Simulation summary

According to RPBE//r²SCAN+rVV10, the ligand transfer F* + TaCl5 → Cl* + TaFCl4, which hands Cl to a top Al atom (originally bonded to 3 O and 3 F) on fluorinated α-phase Al2O3(0001) with 15.3 F per square nanometre (surface unit cell of 1.37 nm²) (remark: r2SCAN+rVV10 missed its lab check on barriers; a lower path may exist; a surface atom is also pulled from its site; the product has a lower form) has a largest cumulative energy rise from any state to a later one on the reaction and desorption pathway of 2.54 eV. According to rev-vdW-DF2//r²SCAN+rVV10, the etch step *NiCl + *Cl → NiCl2(g) (the Ni is an adatom, and takes Cl from the terrace) on Ni(111) with 4.8 Cl/nm² on the terrace (surface unit cell of 0.83 nm²) (remark: not checked against measurements; another form of the site takes a further ligand with no barrier; the open-shell product is less sure; the saddle may be that of another motion) has a largest cumulative energy rise from any state to a later one on the reaction and desorption pathway of 2.78 eV. According to rev-vdW-DF2//r²SCAN+rVV10, the reaction O-Ru(C5H5)(CO)2* + H2O → O-Ru(OH)(CO)2* + CpH (co-reactant's ligand exchange; following O-H* + RuCpEt(CO)2 → O-Ru(C5H5)(CO)2* + C2H6; the grafted Ru is bonded to one O of the surface) on alpha-cristobalite SiO2 (101) surface, single silanol coverage 4.9 /nm² (surface cell area 1.63 nm²) (remark: r2SCAN+rVV10 missed its lab check on barriers; the path ends above the lowest product, and the step's own rise may be far lower) has a max(Ej − Ei) over all states i and later states j of the reaction path, including the desorbed state of 2.89 eV. According to RPBE on rescaled rev-vdW-DF2 geometries, inward migration of nitrogen at the stepped (321) surface of molybdenum (most weakly bound N adatom at a coverage of 10.8 atoms/nm² (6 per cell), the rest remaining adsorbed, from its most stable surface site to its most stable subsurface site within 2.15 Å of the surface) (remark: not checked against measurements; a whole plane shifted sideways, so it may depend on the slab's size) has an overall activation barrier Ea (not ZPE-corrected) of 2.00 eV.